Simulation summary

| Formula | Case | Method | Remark | Result |
|---|---|---|---|---|
| hydroxylated α-cristobalite SiO2(101) (single silanols, 4.9 OH/nm²) | band of the Hf-Cl stretch of Cl bonded to Hf (the lower in wavenumber of 2 such; one mode per cell) at the reacting site after the step Si-O-H* + HfCl4 → Si-O-HfCl3* + HCl (earlier: SiCl4 binds at O-H and loses Cl as HCl, then H2O replaces the grafted group's Cl with OH, releasing HCl (three times)), 1.6 nm² cell | r2SCAN+rVV10 | not checked against measurements; the product may have lower forms; less sure, as it couples to atoms that were held | infrared intensity (per cell, field normal to the surface) 0.7 km/mol |
| β-phase Si3N4 (0001) surface with areal densities of 6.0 NH2/nm² and 6.0 NH/nm² | band of the rock of NH2 bonded to two Si (one mode per cell) at the reacting site before the step N-MoF5* + N2H4 → N-MoF4(NHNH2)* + HF (earlier: MoF6 binds at N-H and loses F as HF; one surface proton had also moved), 1.5 nm² cell | r2SCAN+rVV10 | not checked against measurements | infrared intensity (per cell, field normal to the surface) 3.6 km/mol |
| H-terminated Si0.5Ge0.5(100)-(2×1) (one H per dimer atom) | band of the symmetric N-C stretch of CH3 bonded to N (3 modes per cell) at the reacting site after the step Si-H* + Hf(NMe2)4 → Si-Hf(NMe2)3* + HNMe2, 1.2 nm² cell | rev-vdW-DF2 | not checked against measurements; one random arrangement of the alloy; the product may have lower forms | infrared intensity (per cell, field normal to the surface) 13 km/mol |
| amorphous InGaZnO4 surface carrying 6.9 × 10¹⁴ OH/cm² | band of the O-H stretch of hydrogen-bonded OH bonded to two Zn (one mode per cell) at the reacting site after the step O-SiH2(NEt2)* + H2O → O-SiH2(OH)* + HNEt2 (earlier: SiH2(NEt2)2 binds at O-H and loses NEt2 as HNEt2), 1.2 nm² cell | PBEsol | not checked against measurements; one small patch, and a learned potential made the glass; the product may have lower forms; rough, from few k-points | infrared intensity (per cell, summed over both in-plane directions) 640 km/mol |